Calculations on the reaction AlCl* → Al* + Cl* on Mo(321) with r2SCAN+rVV10//rev-vdW-DF2 (remark: the same calculation in rev-vdW-DF2 missed its lab check) yield an ETS − EIS, with the adsorbed reactant as initial state of 0.11 eV and an apparent activation barrier, referenced to the gas-phase reactant of -4.10 eV.
With HSE06 ΔSCF on r2SCAN+rVV10 geometries, we obtain for a C atom (in CH5GaN; bonded to 3 H and Ga) of the adsorbed product of the step N-GaMe2* + NH3 → N-GaMe(NH2)* + CH4 (earlier: GaMe3 binds at N-H and loses Me as CH4) on β-Si3N4(0001) with 6.0 NH2 and 6.0 NH per nm² (coverage 0.67 per nm²) (remark: not checked against measurements; the product may have lower forms) a C 1s core-electron binding energy shift (ΔCEBE) from C attached to 3 H and one Ga in gaseous Me3Ga of -1.71 eV.